DFT results

Compound; Symmetry; System; Functional; Remark; Result
Zn2SiO4-V; Imma; B incorporated on the Si sublattice, 1 in 4; DFT-HSE06; doubtful; "total spin magnetic moment of the cell 0.000 Bohr magnetons; largest on-site spin moment 0.179 Bohr magnetons"
BeZnS2; I-42d; Cu incorporated on the Zn sublattice, 1 in 8; PBEsol+SOC; doubtful; total spin magnetic moment of the cell 0.903 Bohr magnetons
CrMn2Pt; P4/mmm; neutral Pt vacancy defect, 32-atom cell; DFT-r2SCAN; doubtful: the cell may not be fully relaxed; total spin magnetic moment of the cell 94.03 Bohr magnetons
K7TaAs4; Pmn2_1; neutral K vacancy defect (9-fold site), 24-atom cell; DFT-HSE06; -; "total spin magnetic moment of the cell 1 Bohr magnetons; largest on-site spin moment 0.178 Bohr magnetons"
SbSeI; P21/c; Te substituting for I, 1 in 12; vdW-DF2; doubtful; "total spin magnetic moment of the cell 0.451 Bohr magnetons; largest on-site spin moment 0.253 Bohr magnetons"
K2SrSnCl6; R3; neutral Li in an interstitial position, 30-atom cell; TASK; -; "total spin magnetic moment of the cell 1 Bohr magnetons; largest on-site spin moment 0.417 Bohr magnetons"
α-SrSiO3; C2/c; Ge substituting for O (site 4 of 5), 1 in 18; r2SCAN+D3(BJ); -; "total spin magnetic moment of the cell 2 Bohr magnetons; largest on-site spin moment 0.527 Bohr magnetons"
O1-NiO2; -; Zn incorporated on the Ni sublattice, 16.7% Zn; SCAN+rVV10; -; "total spin magnetic moment of the cell 2 Bohr magnetons; largest on-site spin moment 0.285 Bohr magnetons"
Nb2Rh2InSb; I-42d; neutral Rh on the In site, 24-atom cell; DFT-PBEsol; doubtful: the moment doesn't fit the electron count, so bands are partly filled on this k-mesh; "total spin magnetic moment of the cell 0.969 Bohr magnetons; largest on-site spin moment 0.311 Bohr magnetons"
V4HfTiO10; Amm2; neutral O vacancy defect (next to 1 Hf and 2 V), 48-atom cell; WC; -; "total spin magnetic moment of the cell 24 Bohr magnetons; largest on-site spin moment 1.880 Bohr magnetons"
SrGe2I6; -; neutral I vacancy defect (next to 3 Ge) in a sheet, 27-atom cell; DFT-PBEsol; -; "total spin magnetic moment of the cell 1 Bohr magnetons; largest on-site spin moment 0.069 Bohr magnetons"
NbSe2Br2; C2/m; P incorporated on the Se sublattice (site 1 of 2), 1 in 20; rVV10; -; "total spin magnetic moment of the cell 1 Bohr magnetons; largest on-site spin moment 0.312 Bohr magnetons"
Mg2Cd2SeTe3; C2; neutral Mg vacancy defect (next to 1 Se and 3 Te), 32-atom cell; r2SCAN+D4; doubtful: the moment doesn't fit the electron count, so bands are partly filled on this k-mesh; "total spin magnetic moment of the cell 1.742 Bohr magnetons; largest on-site spin moment 0.307 Bohr magnetons"
AgVF6; P42/mcm; neutral V vacancy, 32-atom cell; DFT-PBEsol; doubtful: the moment doesn't fit the electron count, so bands are partly filled on this k-mesh; "total spin magnetic moment of the cell 1.133 Bohr magnetons; largest on-site spin moment 0.324 Bohr magnetons"
Ca6Sn2NF; I4/mmm; As substituting for Sn, 1 in 6; ωB97X; doubtful; "total spin magnetic moment of the cell 0.000 Bohr magnetons; largest on-site spin moment 0.000 Bohr magnetons"
CsAuS; Cmcm; P incorporated on the S sublattice, 1 in 8; PBEsol+SOC; -; "total spin magnetic moment of the cell 0.994 Bohr magnetons; largest on-site spin moment 0.242 Bohr magnetons; largest absolute orbital contribution to an atom's magnetic moment 0.027 Bohr magnetons"
HfNb2Cr2N5; R3m; Mo incorporated on the Cr sublattice (site 1 of 2), 1 in 8; DFT-HSE06; doubtful: the cells may differ in a second way, such as a distortion that only some of them made, so their differences needn't come from the stated change; total spin magnetic moment of the cell 16.06 Bohr magnetons
Mo3VS3Se5; P3m1; Ti substituting for Mo (site 1 of 3), 1 in 9; HSE03; doubtful; total spin magnetic moment of the cell 3.212 Bohr magnetons
AcPtI; -; neutral I-on-Pt antisite in a sheet, 24-atom cell; DFT-HSE06; doubtful; "total spin magnetic moment of the cell 0.500 Bohr magnetons; largest on-site spin moment 0.018 Bohr magnetons"
AgZn3GaS5; P1; Tl incorporated on the Zn sublattice (site 4 of 6), 1 in 12; r2SCAN+D3(BJ); -; "total spin magnetic moment of the cell 1 Bohr magnetons; largest on-site spin moment 0.206 Bohr magnetons"
CsNa2H2F; Immm; neutral Na vacancy defect, 30-atom cell; DFT (LDA); doubtful; "total spin magnetic moment of the cell 0.000 Bohr magnetons; largest on-site spin moment 0.000 Bohr magnetons"
MnAt2; C2/m; neutral Li in an interstitial position, 36-atom cell; BEEF-vdW; doubtful; "total spin magnetic moment of the cell 0.003 Bohr magnetons; largest on-site spin moment 4.344 Bohr magnetons"
trirutile Ta2VO6; -; Sn incorporated on the vanadium sublattice, 1 in 4; DFT-PBEsol; not the ground state; "total spin magnetic moment of the cell 9 Bohr magnetons; largest on-site spin moment 1.994 Bohr magnetons"
AgCNS; Pnnm; Se substituting for N, 25% Se; r2SCAN+D3(BJ)-ATM; -; "total spin magnetic moment of the cell 1 Bohr magnetons; largest on-site spin moment 0.382 Bohr magnetons"
KAg3CdC6N6; P312; neutral Ag vacancy defect, 34-atom cell; DFT-PBEsol; -; "total spin magnetic moment of the cell 1 Bohr magnetons; largest on-site spin moment 0.174 Bohr magnetons"
Rb2NaMnH6; P-3m1; neutral Mn vacancy defect, 60-atom cell; DFT-r2SCAN; -; total spin magnetic moment of the cell 13 Bohr magnetons
KFeCr2O8; C2/m; neutral Fe on the Cr site, 36-atom cell; DFT-PBEsol; "not the ground state; doubtful: the moment doesn't fit the electron count, so bands are partly filled on this k-mesh"; "total spin magnetic moment of the cell 16.78 Bohr magnetons; largest on-site spin moment 3.647 Bohr magnetons"
cubic SrTiO3; Pm-3m; As incorporated on the O sublattice, 1 in 24; DFT-PBEsol; -; "total spin magnetic moment of the cell 0.978 Bohr magnetons; largest on-site spin moment 0.292 Bohr magnetons"
zircon GdVO4; -; Lu incorporated on the Gd sublattice, 1 in 6; PBEsol+SOC; doubtful; "total spin magnetic moment of the cell 34.77 Bohr magnetons; largest on-site spin moment 6.742 Bohr magnetons; largest absolute orbital contribution to an atom's magnetic moment 0.013 Bohr magnetons"
Mn2CoAl; F-43m; Cd incorporated on the Al sublattice, 1 in 8; r2SCAN+rVV10; doubtful: the run may have ended in a false, metastable or unconverged electronic or spin state; "total spin magnetic moment of the cell 63 Bohr magnetons; largest on-site spin moment 3.657 Bohr magnetons"
Sc2In3Ga3N8; Cm; neutral N vacancy defect (site 6 of 8), 32-atom cell; DFT-r2SCAN; doubtful; "total spin magnetic moment of the cell 0.125 Bohr magnetons; largest on-site spin moment 0.010 Bohr magnetons"
KHO; P21/c; neutral Cu interstitial, 24-atom cell; DFT-r2SCAN; -; "total spin magnetic moment of the cell 1 Bohr magnetons; largest on-site spin moment 0.119 Bohr magnetons"